DFT results

Si(CH3)2(CHCH2) adsorbed on η2-CuAl(001) terminated by Al and Cu (axes b < c < a) by optB88-vdW//rev-vdW-DF2 (remark: the same calculation in rev-vdW-DF2 missed its lab check) → formation energy (against CH4(g), SiH4(g) and H2(g)) 1.12 eV
CC(CF3)O on Ir(100) by optB88-vdW//rev-vdW-DF2 (remark: the same calculation in rev-vdW-DF2 missed its lab check) → formation energy (against CH4(g), H2O(g), HF(g) and H2(g)) 4.86 eV
an interstitial O2 molecule in amorphous Ga-Zn oxide (Ga:Zn = 5:1), at a site beside a void where it rests at charge 0 as a triplet O2 molecule, with O bonded to no metal, and O bonded to no metal, Fermi level at the conduction band minimum, against O2 gas by HISS (remark: a learned potential made the glass; not checked against measurements, and a related check on crystals missed; without dispersion; one site in one model) → formation energy (charge 0) 1.27 eV, formation energy (charge -1) -0.20 eV, formation energy (charge -2) -1.57 eV
O vacancy in amorphous In-Ga-Sn-Zn oxide (In:Ga:Sn:Zn = 2:1:1:2), mean over 3 sites with 2 In + 1 Ga + 1 Zn around the O site, Fermi level at the conduction band minimum, against ½O2 by hybrid DFT (HSE06) (remark: a learned potential made the glass; not checked against measurements; some of its traps are shallow in r2SCAN, and may ionise in a larger cell) → formation energy (charge 0) 3.66 eV
SiH3SiH2SiH2 adsorbed on Ni/Si-terminated NiSi(111) precovered with 1.9 acac per nm², 1.54 nm² cell, acac: acetylacetonate by rev-vdW-DF2 (remark: this method missed its lab check on clean surfaces) → formation energy (against SiH4(g) and H2(g)) -0.93 eV
Ga vacancy (V_Ga) near the heterojunction of pseudomorphic Al0.5Ga0.5N with GaN(0001), 4.1 Å into the Al0.5Ga0.5N from interface 1, the Ga face, (0001), of GaN against Al0.5Ga0.5N, at a site bonded to 4 N, Fermi level at the VBM of GaN, against α-Ga by DFT (r2SCAN) (remark: one site in one model; not checked against measurements) → formation energy (charge 0) 7.42 eV, formation energy (charge -1) 8.32 eV, formation energy (charge -2) 9.64 eV, formation energy (charge -3) 11.29 eV
Al2SiO5/GaN(0001) interface with a nearby oxygen vacancy, 3.0 Å into the amorphous Al2SiO5 from interface 1, the Ga face, (0001), of GaN against Al2SiO5, at a site bonded to 1 Al + 1 Si, Fermi level at the VBM of GaN, against O2 molecules by hybrid DFT (HSE06) (remark: one site in one model; includes a wider rearrangement of the stack; not converged with the cell's size; a lower structure may be missing; not checked against measurements) → formation energy (charge +2) 1.05 eV
V_Ge near the SiO2/Si0.75Ge0.25(110) interface with Si0.75Ge0.25 coherently strained to Si, depth 2.9 Å into Si0.75Ge0.25 measured from interface 1, site with 1 Ge and 3 Si bonding partners, Fermi energy at the Si0.75Ge0.25 VBM, μ_Ge referenced to Ge by HISS (remark: one site in one model; the defect moves or rebonds away from this site; not converged with the cell's size; not checked against measurements) → formation energy (charge +2) 4.14 eV, formation energy (charge -3) 7.50 eV